- CeLiCs<sub>2</sub>Cl<sub>6</sub> elpasolite: r2SCAN+rVV10 formation energy -2.50 eV/atom
- Hg2As3F (C2/c): r2SCAN+rVV10 formation energy -0.42 eV/atom
- AlLiRb<sub>2</sub>H<sub>6</sub> (Fm-3m): rev-vdW-DF2 formation energy -0.32 eV/atom
- Be<sub>8</sub>Fe<sub>4</sub>Sc (I4/mmm): GGA-PBE formation energy -0.08 eV/atom
- MgGeTeO6 (P312): r²SCAN formation energy -1.79 eV/atom
- GaTi<sub>2</sub>O (P6<sub>3</sub>/mmc): r2SCAN+rVV10 formation energy -1.64 eV/atom
- Y<sub>2</sub>CF (P-3m1): r²SCAN formation energy -1.83 eV/atom
- Mg<sub>2</sub>CaSi<sub>2</sub> (P4/mmm): r²SCAN formation energy -0.32 eV/atom
- aluminum monosulfide (P-3m1): r2SCAN+rVV10 formation energy -1.00 eV/atom
- HgCs<sub>4</sub>TeF<sub>4</sub> (P-1): rev-vdW-DF2 formation energy -2.15 eV/atom
- LiBeP (F-43m): HSE formation energy -0.58 eV/atom
- InCdMg<sub>2</sub> (I4/mmm): r²SCAN formation energy -0.11 eV/atom
- lead iodide (P6<sub>3</sub>/mmc): rev-vdW-DF2 formation energy -0.56 eV/atom [lab value: PbI2 (P-3m1): formation enthalpy -175.48 kJ/mol (298 K)]
- Pb2WO5 (C2/m): r²SCAN formation energy -1.87 eV/atom
- lutetium oxyhydride (F-43m): r2SCAN+rVV10 formation energy -2.52 eV/atom
- RbPo<sub>2</sub> (I4/mmm): r2SCAN+rVV10 formation energy -0.60 eV/atom